Relaxed structures from a DFT study of Ti(CH3C(CH3)O) adsorbed on Si/Ti-terminated Ti5Si3(0001)

They can include metastable forms and reference structures, such as a clean host or a free molecule. Learned potentials proposed many of the starting structures, and made any amorphous part.

A slab (C3H6OSi36Ti55, net moment 4.2 μB), relaxed in rev-vdW-DF2 with the first 48 atoms held:
101
Lattice="12.894 0 0 -6.447 11.1665 0 0 0 25" pbc="T T F"
Si 6.447 0.807 6
Si 2.525 1.458 6
Si 10.369 1.458 6
Ti 0 1.858 6
Ti 4.838 2.793 6
Ti 8.056 2.793 6
Si 0 4.529 6
Si 3.922 5.18 6
Si 8.972 5.18 6
Ti 6.447 5.58 6
Ti -1.609 6.515 6
Ti 1.609 6.515 6
Si 6.447 8.251 6
Si -2.525 8.902 6
Si 2.525 8.902 6
Ti 0 9.303 6
Ti -4.838 10.237 6
Ti 4.838 10.237 6
Ti 4.298 0 7.276
Ti 8.596 0 7.276
Ti -2.149 3.722 7.276
Ti 2.149 3.722 7.276
Ti -4.298 7.444 7.276
Ti 4.298 7.444 7.276
Ti 1.609 0.929 8.552
Ti 11.285 0.929 8.552
Ti 6.447 1.864 8.552
Si 3.922 2.264 8.552
Si 8.972 2.264 8.552
Si 0 2.915 8.552
Ti 4.838 4.651 8.552
Ti 8.056 4.651 8.552
Ti 0 5.586 8.552
Si -2.525 5.987 8.552
Si 2.525 5.987 8.552
Si 6.447 6.637 8.552
Ti -1.609 8.373 8.552
Ti 1.609 8.373 8.552
Ti 6.447 9.308 8.552
Si -3.922 9.709 8.552
Si 3.922 9.709 8.552
Si 0 10.36 8.552
Ti 4.298 0 9.829
Ti 8.596 0 9.829
Ti -2.149 3.722 9.829
Ti 2.149 3.722 9.829
Ti -4.298 7.444 9.829
Ti 4.298 7.444 9.829
Ti -1.565 6.529 11.003
Ti 0.027 9.263 11.034
Si 6.448 0.754 11.12
Si 2.552 1.481 11.088
Si 10.348 1.457 11.061
Ti 0.002 1.82 11.074
Ti 4.872 2.804 11.087
Ti 8.03 2.803 11.087
Si 0.006 4.492 11.144
Si 3.901 5.199 11.114
Si 9.023 5.191 11.13
Ti 6.462 5.571 11.134
Ti 1.589 6.533 11.073
Si 6.432 8.242 11.06
Si -2.525 8.927 11.104
Si 2.574 8.914 11.148
Ti -4.853 10.257 11.106
Ti 4.865 10.256 11.074
Ti -4.324 7.502 12.395
Ti 4.26 0.024 12.529
Ti 8.639 0.021 12.537
Ti 10.748 3.604 12.502
Ti 2.16 3.713 12.548
Ti 4.367 7.428 12.571
Si -2.597 5.892 13.348
Ti 1.614 0.945 13.473
Ti 11.306 0.917 13.451
Ti 6.447 1.877 13.479
Ti 8.042 4.625 13.501
Ti 4.864 4.655 13.489
Ti 1.562 8.362 13.541
Ti 6.458 9.283 13.48
Si -0.01 10.38 13.522
Ti -0.035 5.691 13.555
Si 2.514 6 13.633
Ti -1.565 8.29 13.558
Si 3.956 2.293 13.701
Si 8.939 2.267 13.735
Si 0.011 2.901 13.658
Si -3.942 9.736 13.699
Si 3.938 9.701 13.661
Si 6.523 6.628 13.855
Ti -3.906 7.434 14.919
H -0.965 5.082 15.324
C -0.606 7.322 15.427
O -1.95 7.836 15.483
C -0.516 5.896 15.963
H 1.392 8.067 15.97
H 0.064 9.275 16.139
H 0.52 5.63 16.218
C 0.323 8.216 16.25
H -1.125 5.809 16.881
H 0.28 7.96 17.326

A slab (C3H6OSi36Ti55, net moment 4.6 μB), relaxed in rev-vdW-DF2 with the first 48 atoms held:
101
Lattice="12.894 0 0 -6.447 11.1665 0 0 0 25" pbc="T T F"
Si 6.447 0.807 6
Si 2.525 1.458 6
Si 10.369 1.458 6
Ti 0 1.858 6
Ti 4.838 2.793 6
Ti 8.056 2.793 6
Si 0 4.529 6
Si 3.922 5.18 6
Si 8.972 5.18 6
Ti 6.447 5.58 6
Ti -1.609 6.515 6
Ti 1.609 6.515 6
Si 6.447 8.251 6
Si -2.525 8.902 6
Si 2.525 8.902 6
Ti 0 9.303 6
Ti -4.838 10.237 6
Ti 4.838 10.237 6
Ti 4.298 0 7.276
Ti 8.596 0 7.276
Ti -2.149 3.722 7.276
Ti 2.149 3.722 7.276
Ti -4.298 7.444 7.276
Ti 4.298 7.444 7.276
Ti 1.609 0.929 8.552
Ti 11.285 0.929 8.552
Ti 6.447 1.864 8.552
Si 3.922 2.264 8.552
Si 8.972 2.264 8.552
Si 0 2.915 8.552
Ti 4.838 4.651 8.552
Ti 8.056 4.651 8.552
Ti 0 5.586 8.552
Si -2.525 5.987 8.552
Si 2.525 5.987 8.552
Si 6.447 6.637 8.552
Ti -1.609 8.373 8.552
Ti 1.609 8.373 8.552
Ti 6.447 9.308 8.552
Si -3.922 9.709 8.552
Si 3.922 9.709 8.552
Si 0 10.36 8.552
Ti 4.298 0 9.829
Ti 8.596 0 9.829
Ti -2.149 3.722 9.829
Ti 2.149 3.722 9.829
Ti -4.298 7.444 9.829
Ti 4.298 7.444 9.829
Ti 0.01 1.813 11.004
Ti 4.886 10.234 11.034
Si 6.441 0.772 11.089
Si 10.348 1.445 11.104
Si 2.559 1.47 11.145
Ti 4.871 2.81 11.074
Ti 8.031 2.796 11.106
Si 0.015 4.479 11.13
Si 3.912 5.199 11.061
Si 8.973 5.198 11.061
Ti 6.445 5.547 11.074
Ti -1.594 6.507 11.133
Ti 1.588 6.534 11.087
Si 6.461 8.203 11.148
Si -2.552 8.911 11.114
Si 2.571 8.927 11.12
Ti 0.007 9.267 11.087
Ti -4.863 10.246 11.074
Ti 10.682 3.715 12.395
Ti 8.557 0.021 12.529
Ti 2.253 3.778 12.502
Ti 4.3 7.397 12.537
Ti -2.137 11.162 12.549
Ti -4.25 7.393 12.571
Si 0.045 3.025 13.349
Ti 6.435 1.853 13.473
Ti 4.859 4.638 13.451
Ti 8.083 4.655 13.481
Ti 0.016 5.612 13.501
Ti -1.599 8.349 13.489
Ti 1.597 8.367 13.479
Ti 6.433 9.355 13.542
Si 3.899 9.707 13.523
Ti 1.5 0.906 13.556
Ti 11.378 0.933 13.559
Si -3.94 9.711 13.635
Si 3.939 2.262 13.658
Si 8.938 2.269 13.699
Si 2.506 6.014 13.735
Si 6.462 6.628 13.661
Si -0.008 10.317 13.701
Si -2.479 5.926 13.854
Ti -1.945 3.389 14.919
H 1.561 2.015 15.327
C -0.202 0.587 15.43
O 11.577 1.496 15.484
C 1.079 1.221 15.966
H 6.591 9.65 15.976
H 4.884 10.204 16.146
H 1.827 0.454 16.221
C 5.932 10.504 16.256
H 0.85 1.791 16.884
H 6.133 10.671 17.332

A slab (C3H6OSi36Ti55, net moment 3.2 μB), relaxed in rev-vdW-DF2 with the first 48 atoms held:
101
Lattice="12.894 0 0 -6.447 11.1665 0 0 0 25" pbc="T T F"
Si 6.447 0.807 6
Si 2.525 1.458 6
Si 10.369 1.458 6
Ti 0 1.858 6
Ti 4.838 2.793 6
Ti 8.056 2.793 6
Si 0 4.529 6
Si 3.922 5.18 6
Si 8.972 5.18 6
Ti 6.447 5.58 6
Ti -1.609 6.515 6
Ti 1.609 6.515 6
Si 6.447 8.251 6
Si -2.525 8.902 6
Si 2.525 8.902 6
Ti 0 9.303 6
Ti -4.838 10.237 6
Ti 4.838 10.237 6
Ti 4.298 0 7.276
Ti 8.596 0 7.276
Ti -2.149 3.722 7.276
Ti 2.149 3.722 7.276
Ti -4.298 7.444 7.276
Ti 4.298 7.444 7.276
Ti 1.609 0.929 8.552
Ti 11.285 0.929 8.552
Ti 6.447 1.864 8.552
Si 3.922 2.264 8.552
Si 8.972 2.264 8.552
Si 0 2.915 8.552
Ti 4.838 4.651 8.552
Ti 8.056 4.651 8.552
Ti 0 5.586 8.552
Si -2.525 5.987 8.552
Si 2.525 5.987 8.552
Si 6.447 6.637 8.552
Ti -1.609 8.373 8.552
Ti 1.609 8.373 8.552
Ti 6.447 9.308 8.552
Si -3.922 9.709 8.552
Si 3.922 9.709 8.552
Si 0 10.36 8.552
Ti 4.298 0 9.829
Ti 8.596 0 9.829
Ti -2.149 3.722 9.829
Ti 2.149 3.722 9.829
Ti -4.298 7.444 9.829
Ti 4.298 7.444 9.829
Si 6.449 0.777 11.111
Si 10.352 1.44 11.053
Si 2.555 1.466 11.088
Ti 0.005 1.825 11.091
Ti 4.864 2.813 11.092
Ti 8.05 2.801 11.122
Si 3.878 5.199 11.107
Si 8.996 5.208 11.1
Ti 6.438 5.545 11.078
Ti -1.579 6.535 11.067
Ti 1.584 6.553 11.062
Si 6.445 8.213 11.085
Si -2.555 8.921 11.095
Si 2.557 8.933 11.098
Ti -0.001 9.282 11.065
Ti -4.871 10.249 11.082
Ti 4.874 10.24 11.072
Si 0.017 4.508 11.164
Ti 10.739 3.665 12.375
Ti 4.29 0 12.548
Ti 2.162 3.68 12.541
Ti 4.301 7.452 12.533
Ti 8.565 7.468 12.527
Ti 8.614 0.039 12.555
Ti 1.621 0.91 13.466
Ti 11.274 0.927 13.454
Ti 6.462 1.868 13.49
Ti 4.831 4.648 13.48
Ti 8.03 4.641 13.46
Ti -1.577 8.346 13.452
Ti 1.614 8.364 13.459
Ti 6.451 9.289 13.467
Si -2.568 5.955 13.554
Si 2.507 5.974 13.595
Si 0.008 10.332 13.642
Si 3.966 2.271 13.706
Si -0.004 2.864 13.663
Si 6.439 6.605 13.682
Si -3.938 9.714 13.684
Si 3.944 9.723 13.66
Si 8.978 2.297 13.816
Ti -0.064 5.506 13.752
Ti -2.001 3.906 15.01
H -0.069 7.136 14.985
C -0.348 6.661 16.028
C -0.406 5.149 16.076
H 1.755 4.854 16.218
H -1.321 7.102 16.29
H 0.79 3.415 16.618
O -1.586 4.646 16.641
C 0.828 4.51 16.7
H 0.45 7.076 16.664
H 0.871 4.779 17.771

A slab (C3H6OSi36Ti55, net moment 3.4 μB), relaxed in rev-vdW-DF2 with the first 48 atoms held:
101
Lattice="12.894 0 0 -6.447 11.1665 0 0 0 25" pbc="T T F"
Si 6.447 0.807 6
Si 2.525 1.458 6
Si 10.369 1.458 6
Ti 0 1.858 6
Ti 4.838 2.793 6
Ti 8.056 2.793 6
Si 0 4.529 6
Si 3.922 5.18 6
Si 8.972 5.18 6
Ti 6.447 5.58 6
Ti -1.609 6.515 6
Ti 1.609 6.515 6
Si 6.447 8.251 6
Si -2.525 8.902 6
Si 2.525 8.902 6
Ti 0 9.303 6
Ti -4.838 10.237 6
Ti 4.838 10.237 6
Ti 4.298 0 7.276
Ti 8.596 0 7.276
Ti -2.149 3.722 7.276
Ti 2.149 3.722 7.276
Ti -4.298 7.444 7.276
Ti 4.298 7.444 7.276
Ti 1.609 0.929 8.552
Ti 11.285 0.929 8.552
Ti 6.447 1.864 8.552
Si 3.922 2.264 8.552
Si 8.972 2.264 8.552
Si 0 2.915 8.552
Ti 4.838 4.651 8.552
Ti 8.056 4.651 8.552
Ti 0 5.586 8.552
Si -2.525 5.987 8.552
Si 2.525 5.987 8.552
Si 6.447 6.637 8.552
Ti -1.609 8.373 8.552
Ti 1.609 8.373 8.552
Ti 6.447 9.308 8.552
Si -3.922 9.709 8.552
Si 3.922 9.709 8.552
Si 0 10.36 8.552
Ti 4.298 0 9.829
Ti 8.596 0 9.829
Ti -2.149 3.722 9.829
Ti 2.149 3.722 9.829
Ti -4.298 7.444 9.829
Ti 4.298 7.444 9.829
Si 6.446 0.772 11.094
Si 2.549 1.474 11.111
Si 10.332 1.465 11.099
Ti -0.004 1.849 11.122
Ti 4.856 2.803 11.065
Ti 8.024 2.809 11.066
Si 0.024 4.524 11.053
Si 3.879 5.193 11.098
Ti 6.427 5.54 11.064
Ti -1.584 6.536 11.09
Ti 1.589 6.546 11.072
Si 6.452 8.204 11.106
Si -2.549 8.924 11.09
Si 2.56 8.92 11.086
Ti 0.006 9.268 11.083
Ti 4.873 10.247 11.078
Ti -4.869 10.251 11.09
Si 8.981 5.204 11.164
Ti -2.096 3.744 12.375
Ti 4.292 7.442 12.534
Ti -4.271 7.475 12.541
Ti 2.142 11.128 12.527
Ti -2.143 11.161 12.547
Ti 2.106 3.717 12.554
Ti 1.598 0.939 13.49
Ti 11.306 0.912 13.46
Ti 6.454 1.906 13.452
Ti 4.842 4.66 13.459
Ti 0.007 5.58 13.454
Ti -1.598 8.392 13.466
Ti 1.624 8.385 13.468
Ti 6.454 9.304 13.48
Si 9.021 2.242 13.554
Si 3.942 2.285 13.644
Si 6.467 6.626 13.6
Si -2.48 6.008 13.662
Si 2.503 5.997 13.658
Si -3.948 9.742 13.703
Si 3.954 9.718 13.679
Si 0.003 10.342 13.686
Si -0.031 2.904 13.814
Ti 8.157 4.634 13.753
H 6.751 3.812 14.988
Ti 10.512 3.757 15.011
C 7.3 3.806 16.031
C 8.639 4.513 16.079
H 7.813 6.531 16.224
H 7.407 2.743 16.291
O 9.665 3.743 16.642
H -3.353 6.415 16.623
H 6.542 4.288 16.668
C 8.574 5.901 16.705
H 8.32 5.802 17.776

A slab (C3H6OSi36Ti55, net moment 2.7 μB), relaxed in rev-vdW-DF2 with the first 48 atoms held:
101
Lattice="12.894 0 0 -6.447 11.1665 0 0 0 25" pbc="T T F"
Si 6.447 0.807 6
Si 2.525 1.458 6
Si 10.369 1.458 6
Ti 0 1.858 6
Ti 4.838 2.793 6
Ti 8.056 2.793 6
Si 0 4.529 6
Si 3.922 5.18 6
Si 8.972 5.18 6
Ti 6.447 5.58 6
Ti -1.609 6.515 6
Ti 1.609 6.515 6
Si 6.447 8.251 6
Si -2.525 8.902 6
Si 2.525 8.902 6
Ti 0 9.303 6
Ti -4.838 10.237 6
Ti 4.838 10.237 6
Ti 4.298 0 7.276
Ti 8.596 0 7.276
Ti -2.149 3.722 7.276
Ti 2.149 3.722 7.276
Ti -4.298 7.444 7.276
Ti 4.298 7.444 7.276
Ti 1.609 0.929 8.552
Ti 11.285 0.929 8.552
Ti 6.447 1.864 8.552
Si 3.922 2.264 8.552
Si 8.972 2.264 8.552
Si 0 2.915 8.552
Ti 4.838 4.651 8.552
Ti 8.056 4.651 8.552
Ti 0 5.586 8.552
Si -2.525 5.987 8.552
Si 2.525 5.987 8.552
Si 6.447 6.637 8.552
Ti -1.609 8.373 8.552
Ti 1.609 8.373 8.552
Ti 6.447 9.308 8.552
Si -3.922 9.709 8.552
Si 3.922 9.709 8.552
Si 0 10.36 8.552
Ti 4.298 0 9.829
Ti 8.596 0 9.829
Ti -2.149 3.722 9.829
Ti 2.149 3.722 9.829
Ti -4.298 7.444 9.829
Ti 4.298 7.444 9.829
Si 6.44 0.767 11.103
Si 2.553 1.47 11.105
Si 10.337 1.48 11.099
Ti 0 1.827 11.09
Ti 4.856 2.804 11.066
Ti 8.017 2.797 11.075
Si 0.009 4.498 11.085
Si 3.892 5.197 11.087
Ti 6.449 5.548 11.073
Ti -1.571 6.53 11.065
Ti 1.587 6.537 11.083
Si 6.437 8.217 11.095
Si -2.519 8.925 11.059
Si 2.559 8.926 11.091
Ti 0.016 9.276 11.078
Ti -4.847 10.237 11.127
Ti 4.87 10.258 11.077
Si 9.005 5.179 11.176
Ti -4.268 7.472 12.397
Ti 8.594 0.011 12.541
Ti -2.106 3.708 12.537
Ti 2.146 3.73 12.543
Ti 4.271 7.454 12.527
Ti -2.171 11.133 12.55
Ti 4.879 4.612 13.43
Ti 1.605 0.917 13.478
Ti 11.28 0.942 13.484
Ti 6.45 1.894 13.459
Ti 0.035 5.578 13.46
Ti -1.621 8.401 13.465
Ti 1.626 8.381 13.469
Ti 6.451 9.326 13.471
Si -2.448 6.025 13.579
Si 6.437 6.666 13.575
Si 3.945 2.268 13.65
Si 8.959 2.298 13.65
Si 0.02 2.875 13.705
Si 2.516 6.002 13.684
Si 3.949 9.732 13.67
Si 0.003 10.341 13.661
Ti 8.134 4.738 13.842
Si -3.944 9.694 13.82
Ti 8.597 7.266 14.966
O 8.317 5.286 15.65
C 8.419 6.117 16.763
H 6.278 6.502 16.846
H -2.339 5.783 16.963
C 7.116 6.256 17.517
C -3.241 5.841 17.589
H 6.863 5.308 18.032
H 9.554 4.877 18.125
H -3.098 6.631 18.34
H 7.196 7.044 18.279
